{"formula": "cubic Y2O3", "case": "aluminum incorporated on the yttrium sublattice (Al(Y)), lattice site of multiplicity 8 and Wyckoff letter a, bonded to 6 O, bond lengths averaging 2.28 Å", "xc": "r2SCAN", "remark": "this charge state isn't settled", "dNN(Al–O) at q = +3 [Å]": 1.77, "off-center displacement of Al (charge state +3) [Å]": 0.63}